DFT results

Calculations on MnO3V-II with spin-polarised G0W0 from HSE06 yield a margin from the conduction edge up to the lowest empty d level by G0W0 from HSE06 of 0.00 eV. Calculations on Ni9O10Zn (P-1) with spin-polarised G0W0 from HSE06 yield a margin from the conduction edge up to the lowest empty d level by G0W0 from HSE06 of 0.79 eV. With spin-polarised G0W0 from HSE06, we obtain for CuF6Sr2 (Cmce) (start: HSE06) a margin from the conduction edge up to the lowest empty d level by G0W0 from HSE06 of 0.00 eV. With spin-polarised G0W0 from HSE06, we obtain for CuNi9O10 (P-1) a margin from the conduction edge up to the lowest empty d level by G0W0 from HSE06 of 0.00 eV. Calculations on FeO3Ti (P-1) with spin-polarised G0W0 from HSE06 yield a margin from the conduction edge up to the lowest empty d level by G0W0 from HSE06 of 0.00 eV. With spin-polarised G0W0 from HSE06, we obtain for Ba3Cr2O8 (C2) a margin from the conduction edge up to the lowest empty d level by G0W0 from HSE06 of 0.00 eV. Calculations on Ba2MnO4 (I4/mmm) with spin-polarised G0W0 from HSE06 yield a margin from the conduction edge up to the lowest empty d level by G0W0 from HSE06 of 0.00 eV. With spin-polarised G0W0 from HSE06, we obtain for rock-salt MnO (Fm-3m) a margin from the conduction edge up to the lowest empty d level by G0W0 from HSE06 of 2.02 eV. With spin-polarised G0W0 from HSE06, we obtain for orthorhombic CrO4V a margin from the conduction edge up to the lowest empty d level by G0W0 from HSE06 of 0.00 eV. Calculations on AgF6Mn (P-1) with spin-polarised G0W0 from HSE06 yield a margin from the conduction edge up to the lowest empty d level by G0W0 from HSE06 of 0.00 eV. Calculations on Zn3MnS4 (P3m1) (start: HSE06) with spin-polarised G0W0 from HSE06 yield a margin from the conduction edge up to the lowest empty d level by G0W0 from HSE06 of 0.59 eV. With spin-polarised G0W0 from HSE06, we obtain for MgVO3 (Pnma) a margin from the conduction edge up to the lowest empty d level by G0W0 from HSE06 of 0.00 eV. With spin-polarised G0W0 from HSE06, we obtain for ilmenite-type GeMnO3 (start: HSE06) a margin from the conduction edge up to the lowest empty d level by G0W0 from HSE06 of 2.51 eV. Calculations on Ge2O6V (C2/c) with spin-polarised G0W0 from HSE06 yield a margin from the conduction edge up to the lowest empty d level by G0W0 from HSE06 of 0.00 eV. Calculations on AgCr3O8 (C2/m) with spin-polarised G0W0 from HSE06 yield a margin from the conduction edge up to the lowest empty d level by G0W0 from HSE06 of 0.00 eV. With spin-polarised G0W0 from HSE06, we obtain for Mn5O8 (C2/m) a margin from the conduction edge up to the lowest empty d level by G0W0 from HSE06 of 0.00 eV.